First-principles data

formula; space group; case; method; remark; result
GeH4 adsorbed on W(110), with half a layer of O in threefold hollows (2×1); -; coverage 0.88 per nm², intact; rev-vdW-DF2; at best metastable, as a reacted form is lower in r2SCAN+rVV10; minimum H-W distance between adsorbate H and surface W 1.95 angstrom
12.5 cat.% Gd + 6.25 cat.% Si co-doped tetragonal Hf0.5Zr0.5O2 (P42/nmc) with compensating O vacancies on 3.12% of O sites; -; zero stress, one Hf13Zr13Gd4Si2O62 special quasirandom structure (SQS); HSE06 hybrid DFT; "not checked against measurements; the tetragonal cell is distorted, and is tetragonal only on average"; "shortest pseudocubic lattice parameter 5.089 angstrom; middle pseudocubic lattice parameter 5.140 angstrom; longest pseudocubic lattice constant 5.156 angstrom"
gaseous Co(OAc)3⁺; -; doublet, cation of: tris(acetato)cobalt; B2GP-PLYP-D3(BJ)//ωB97X-D3(BJ); spin-contaminated; change in electronic energy from doublet to quartet 0.81 eV
gaseous Fe(C2Me2)(CO)4; -; name: (2-butyne)tetracarbonyliron; ωB97M-V//ωB97X-D3(BJ); "not checked against measurements; the double hybrid and the other functionals disagree"; "vertical ionization potential 7.68 eV; adiabatic IE 6.70 eV; adiabatic EA (anion relaxes to weakly associated fragments) 1.05 eV"
adsorbed CH2CHCC on Rh(100); -; -; optB88-vdW//rev-vdW-DF2; the same calculation in rev-vdW-DF2 missed its lab check; E_form using CH4 gas and H2 gas as references 3.56 eV
lone Ti ad-atom on Os(0001); -; -; DFT (PBEsol); the same calculation in r2SCAN+rVV10 missed its lab check on metal adatoms; adsorption energy referenced to the isolated gas-phase atom (negative if bound) -6.836 eV
amorphous mixed oxide of indium, gallium and zinc in the atomic proportions 3:1:2; -; "Zn atom (bonded to 4 O; 2.37 Å from the defect) at interstitial H (charge -1; as a hydroxyl; nearest metals Zn at 2.4 Å, Zn at 2.5 Å, Ga at 2.9 Å, Ga at 3.2 Å and In at 3.3 Å)"; HSE06 on r2SCAN geometries; "such values missed their lab check; a learned potential made the glass; it may ionize in a larger cell; metals trap two of the electrons, and in HSE06 such forms are almost never as stable as charge +1; includes a lasting rearrangement of the glass"; ⁶⁷Zn quadrupolar coupling constant C_Q 37.5 MHz
nickel monosilicide (NiSi); Pnma; Rh dopant on a Ni site, Δμi ≤ 0 and vacancy E_f ≥ 0 as the only bounds on the rich limits, no limits from other compounds; RPBE on r2SCAN geometries; not checked against measurements; "solution energy of Rh under Ni-rich conditions, relative to bulk Rh -0.64 eV; solution energy of Rh under Si-rich conditions, relative to bulk Rh -1.56 eV"
C on Si's site near the interface of nitrided SiO2 on the polar faces of 4H-SiC; -; 3.9 Å into the 4H-SiC from interface 2, the C face, (000-1), of 4H-SiC against nitrided SiO2, at a site bonded to 4 C; HSE06 hybrid DFT; one site in one model; "net spin moment, q = 0 0.00 μ_B; C–C bond length, the shortest bond of the C atom, in charge state 0 1.664 angstrom; IAO charge of the C atom, charge state 0 0.09 e"
the aqueous cleavage of the Si-C bond of SiF3-CH2Si(OH)3 (a cluster model of SiC or SiCO) by acid hydrolysis with H3O⁺; -; 3 further explicit waters, etchant at 1 mol/L, associative path; ωB97M-V/SMD//B3LYP-D4; "this method missed its lab check; probably too high, as the hydronium must stay beside the bond"; "ΔG‡(25 °C, largest rise from reactants or any earlier minimum) 184.9 kJ mol⁻¹; log10 of the per-bond transition state theory rate in s⁻¹ at 25 °C in 1 M etchant -19.6; log k2 (Eyring, per bond, k2 in M⁻¹ s⁻¹, 25 °C, infinite dilution) -19.6"
slab model of the antipolar orthorhombic Pbca Hf0.5Zr0.5O2 (100) surface (free-standing, 6 cation layers); -; hkl relative to a 10.0 Å × 5.2 Å × 5.1 Å cell, alternating Hf and Zr cation planes, each surface covered with 2 NH3 per 27 Å² cell; HSE06 on r2SCAN+rVV10 geometries; "not checked against measurements; sensitive to the arrangement of H; the k-mesh can miss a band edge"; EA (bulk band edge, mean of both faces) -0.32 eV
Ba-substituted polar orthorhombic Hf0.25Zr0.75O2 with Ba on 3.12% of cation sites and 1.56% of the O sites vacant to compensate it; -; zero external stress, one Zr24Hf7BaO63 SQS supercell, one domain, index 1 for the long axis and 3 for the polar axis, pointing along P relative to fluorite; r2SCAN+rVV10; not checked against measurements; "33 component of the piezoelectric strain tensor d -2.5 pm/V; 31 component of the piezoelectric strain tensor d -2.4 pm/V; 32 component of the piezoelectric strain tensor d -3.7 pm/V; 15 component of the piezoelectric strain tensor d -3.1 pm/V; 24 component of the piezoelectric strain tensor d 7.2 pm/V; d33,f (clamped film, along c) -4.46 pm/V"
bare NiO(100); -; "etch step *OH + *OH → *O + H2O(g) (H2O forming from OH and a neighbouring OH; once the site has reacted with 2 HF), 1.38 nm² cell"; RPBE//r2SCAN+rVV10; "not checked against measurements; no Hubbard U; other bonds change too; the initial surface may have a lower form; the reference surface relaxed to a lower form"; reaction energy to separated products at the most favorable site found 0.45 eV
platinum dialuminide (PtAl2); Fm-3m; Ta dopant on an Al site; RPBE on r2SCAN geometries; not checked against measurements; heat of solution of tantalum (references: bulk Ta and bulk Al) 1.39 eV
vanadium nitride (VN); P-6m2; Pt diffusion by exchange with a vacancy, V-site substitutional–vacancy pair, vacancy also on the V site; r2SCAN meta-GGA; a structure wasn't relaxed in its final electronic state; "Bader charge on Pt in the most stable configuration 0.37 e; m_Pt, lowest-energy state 0.01 μ_B; relaxation volume Ω_rel of the lowest-energy state 3.8 Å^3; minimum Pt-N distance in the ground state 2.03 angstrom"
one Zr atom on free-standing pristine monolayer 1T-PtS2; -; -; r2SCAN+rVV10; "this method missed its lab check; may not be converged"; "energy at the penetration transition state, referenced to the free atom -5.02 eV; ETS for penetration vs. bulk Zr 0.93 eV"
single HCl on free-standing 1L 1H-MoS2 (one molecule) with one Mo and all six of its S neighbours missing; -; -; rev-vdW-DF2 on r2SCAN+rVV10 geometries; "r2SCAN+rVV10 missed its lab check on the few such cases measured; the empty opening is metastable; one such state, which may not be the lowest"; dissociative adsorption energy E_ads,diss, referenced to the gas-phase molecule -3.58 eV
monoclinic ZrO2; P21/c; F on O's site next to Y on Zr's site, charge -1, spin 1/2, on the O site with 3 Zr at a mean 2.09 Å, about C1 symmetry, nucleus: Y with 6 O at 2.16 to 2.34 Å and 1 F at 2.24 Å, part of the defect, 4.24 Å from the atom with the most spin; PBEsol on HSE06 geometries; "hardly checked against measurements for such a metal; the isotropic part lacks core polarization"; "A_iso(⁸⁹Y) 0.07 MHz; ⁸⁹Y uniaxial hyperfine constant (A∥ − a_iso)/2 0.03 MHz"
amorphous In-Ga-Zn oxide (In:Ga:Zn = 3:2:1); -; "O atom (bonded to 2 In and 1 Ga; to 2 In and 2 Ga without the defect; 2.58 Å from the defect) at interstitial H (charge -1; as H on metal; nearest metals Ga at 1.7 Å, In at 2.1 Å, In at 2.1 Å, In at 2.9 Å and Ga at 3.2 Å)"; r2SCAN meta-GGA; "not checked against measurements; a learned potential made the glass; usually not the lowest form at this charge; without the cell's charged background, about 0.2 eV higher per unit of positive charge; with the core hole its sign may differ"; "initial-state O 1s core-level binding energy shift relative to the O average in the defect-free film -0.06 eV; initial-state O 1s core-level shift (CLS) from the same atom's binding energy in the pristine structure 0.14 eV"
4H-silicon carbide; P63mc; Cl dopant on a C site next to a Ti dopant on a Si site, 4H polytype, charge -1, Cs symmetry, atom: the defect's Cl, with 3 Si and 1 Ti as neighbours; r2SCAN meta-GGA; the ground state's spin is unsure; "largest wavenumber from the one-atom partial Hessian (rest of the lattice frozen) 295 cm^-1; single-atom vibrational frequency along the axis of intermediate stiffness with all other atoms frozen 284 cm^-1; Einstein wavenumber along the softest principal axis (all other atoms fixed) 251 cm^-1"
hydrogen-passivated Ge(100)-2×1 surface with one hydrogen atom on each dimer atom; -; etch step (*Ge)2(*GeH)Ge(OCH3) + HF(g) → (*Ge)2GeF(OCH3) + *GeH2 (HF breaking the Ge-Ge dimer bond), cell area 1.28 nm²; r2SCAN+rVV10; its k-points omit Γ, so the gap may be too wide; "energy of the highest occupied state of the initial slab, referenced to vacuum -5.00 eV; vacuum-referenced lowest unoccupied eigenvalue of the slab prior to the step -3.62 eV"
wurtzite GaN alloyed with Ca and Ge at 12.5% and 12.5% of the cation sites, respectively; -; stress-free, one Ga36Ca6Ge6N48 SQS, most favourable unconstrained ferroelectric reversal path identified in a cell of 48 f.u.; r2SCAN+rVV10; not checked against measurements; switching barrier Eb 83.3 meV per formula unit
pentatitanium trisilicide (Ti5Si3); P63/mcm; In dopant on a Ti site, lowest-energy inequivalent site; PBEsol on r2SCAN geometries; not checked against measurements; heat of solution of indium (references: bulk In and bulk Ti) 1.79 eV
α-cristobalite SiO2(101) with 4.9 single silanols per nm²; -; "reaction O-BCl2* + H2 → O-BHCl* + HCl (co-reactant's ligand exchange; following O-H* + BCl3 → O-BCl2* + HCl; the grafted B is bonded to one O of the surface), 1.63 nm² cell"; HSE06-D3(BJ)//r2SCAN+rVV10 with a ωB97M-V cluster correction; r2SCAN+rVV10 missed its lab check on barriers; "activation energy Ea measured from the adsorbed state 1.77 eV; relative energy of the TS (separated reactants = 0) 1.69 eV; backward activation energy from the adsorbed product complex 1.52 eV; effective barrier with desorption included (largest climb from any state to a later one along the reaction path) 1.77 eV"